First-principles data

H-terminated Si(100)-(2×1) (one H per dimer atom), Si atom (in C6H15O3Si; bonded to 3 O, and to Si of the surface) of the adsorbed product of the step Si-H* + Si(OEt)4 → Si-Si(OEt)3* + EtOH, adsorption density 0.85 nm⁻² by HSE06 ΔSCF on r2SCAN+rVV10 geometries (remark: not checked against measurements; the product may have lower forms) => core-level Si 2p3/2 binding-energy shift (relative to Si bonded to 4 O in gaseous Si(OEt)4) -1.53 eV
InGaZnO4 with an amorphous structure, O atom (neighbours Ga at 1.85 Å (which has 4 O), Ga at 1.93 Å (5 O), In at 2.09 Å (4 O)), sample 7, generated by quenching, no defect introduced, smeared by 1 eV, energy axis anchored to the peak position measured for ZnO by r2SCAN with a full core hole (remark: such values missed their lab check; a learned potential made the glass) => O K-edge XANES onset energy at σ = 0.25 Mb 532.08 eV, center of gravity of the O K-edge absorption from 528 to 548 eV 538.59 eV, position of the 1st of 2 absorption peaks at the O K edge 534.7 eV, O K-edge XAS peak position (peak 2 of 2) 546.8 eV
additional lithium atom in the amorphous MgSiO3 matrix, q = +1, average of the lowest-energy sites of the cells by r2SCAN (remark: a learned potential made the glass) => Bader charge of Li 0.92 e, total spin moment M_tot 0 μ_B
B2 LuMg in Pm-3m, crystal structure from r2SCAN by HSE06 + Boltzmann transport with a constant mean free path (remark: not checked against measurements) => transverse orbital magnetoresistance ratio averaged over three axes for field times mean free path of 100 T nm 1.1 %, transverse orbital magnetoresistance ratio averaged over three axes for field times mean free path of 1000 T nm 26 %, orbital LMR at B × MFP = 100 T nm (mean of three axes) 0.56 %, orbital LMR at B × MFP = 1000 T nm (mean of three axes) 5.8 %